GLLB-SC predicts that β-tridymite silicon(IV) oxide has a calculated electronic band gap of 10.16 eV. In the lab, SiO2 (amorphous, fused silica) shows a band gap of 9.0 eV (298 K). PBEsol predicts that O5 Ta1 V1 (space group Pm) (at 9 gigapascals) has a calculated electronic band gap of 1.09 eV. PBE gives Ge1 P1 Se3 (space group P2_1/c) a calculated electronic band gap of 1.39 eV. HSE06@PBE gives Mg4 N8 Si2 Sn1 Zr1 (space group P1) a calculated electronic band gap of 3.86 eV. GW (G0W0@LDA) gives ordered Sc0.5In0.5N (space group P4/mmm) (at 4.5 gigapascals) a calculated electronic band gap of 1.26 eV. r2SCAN predicts that In2PAs (space group P3m1) has a calculated electronic band gap of 0.54 eV. GW (G0W0@PBE) predicts that CsI (space group Fm-3m) has a calculated electronic band gap of 6.01 eV. Experimentally, CsI (B2 (CsCl type), Pm-3m) has a band gap of 6.4 eV (at zero pressure). r2SCAN predicts that B4 Co1 Fe1 Pt2 (space group Pm) (+1.6% equibiaxial strain in (100)) has a calculated electronic band gap of 0.00 eV.